Calculated properties

RPBE//rev-vdW-DF2 run on MoO2NBr on Mo/N-terminated β-Mo2N(001) (remark: the same calculation in rev-vdW-DF2 missed its lab check) finished: ΔE_f (vs. Mo(s), HBr(g), NH3(g), H2O(g), H2(g)) = -2.44 eV
harmonic transition-state theory on RPBE//rev-vdW-DF2 run on Rh(C2H5)F5* → RhF5* + C2H5* on Al/Rh-terminated RhAl(110) (remark: no saddle, as the path falls straight to the products; a reactant or product has no intact minimum; further bonds break past the saddle) finished: log₁₀(k_−1/s⁻¹), reverse step, per site with θ = 1 for each reacting adsorbate, T = 300 °C = -7.8
transition-state theory on rev-vdW-DF2//r2SCAN+rVV10 run on clean Mo(110), reaction MoO2(acac)2 → C10H13MoO6* + H* (by C-H scission; MoO2(acac)2 = bis(acetylacetonato)dioxomolybdenum) at a full inhibitor layer of butanethiol (bound by BuSH → C4H9S* + ½ H2; 5.9 per nm²), less one molecule per cell,, 1.54 nm² cell, gas at 10 Pa (remark: not checked against measurements; a product has no bond to the surface, and might desorb; an unconfirmed saddle; assumes that the H is carried off; with estimated vibrations) finished: log10 of the net rate per site in s⁻¹ at 150 °C, ignoring competing reactions = -15.4, log10 of the net rate per site in s⁻¹ at 250 °C, ignoring competing reactions = -13.5, log10 of the net rate per site in s⁻¹ at 350 °C, ignoring competing reactions = -12.1
r²SCAN run on N-doped amorphous In-Zn-O (one N_O, In:Zn = 1:1), at an O site originally bonded to Zn at 1.92 Å, Zn at 1.96 Å, Zn at 2.04 Å, In at 2.21 Å, Fermi level at the conduction band minimum, against ½N2 and ½O2 (remark: a learned potential made the glass; not checked against measurements, and a related check on crystals missed; one site in one model; includes a lasting rearrangement of the glass) finished: E_form, charge state +1 = 4.51 eV
r²SCAN run on P42/nmc-phase HfO2 whose cation sites are 18.8% Sc and whose O sites are 4.69% vacant, the vacancies compensating the dopant, stress-free, one quasi-random Hf26Sc6O61 cell (remark: not checked against measurements; the tetragonal cell is distorted, and is tetragonal only on average; nearer to cubic than to tetragonal) finished: average high-frequency dielectric constant ε_∞ = 4.65
r2SCAN+rVV10 run on W lattice-matched in-plane to an Pd(110) substrate (remark: this method missed its lab check on wetting; the program warned about an electronic state; the slab's magnetism may be an artefact) finished: per-atom energy of deposited monolayer 1 relative to the unstrained bulk metal (negative if the film wets the substrate) = 1.32 eV, energy cost per atom of growing monolayer 3 from strain-free bulk metal = 0.56 eV, change in surface energy on adding the first monolayer, relative to the bulk metal = 1.98 J/m^2, E_b(1 ML) = (E_slab + N E_atom − E_ML/slab)/N = 7.03 eV
r2SCAN ΔSCF on r2SCAN+rVV10 geometries run on bare NiAl(110), Cl atom (bonded to Al and 2 Ni of the surface) of reacted SOCl2 (split into OS (on Al and Ni) and 2 × Cl (on Al and Ni)), coverage 1.08 per nm² (remark: its lab check passed, but had no case like this; other products may be lower) finished: binding energy E_b of the chlorine 2p3/2 level with respect to the Fermi energy after calibration to one experimental line = 198.85 eV
PBE0-D3(BJ)//ωB97X-D3(BJ) run on gas-phase dissociative ionization e⁻ + PO(OMe) → P(OMe)⁺ + O + 2 e⁻ (remark: not checked against measurements) finished: thermodynamic threshold energy at 0 K = 14.90 eV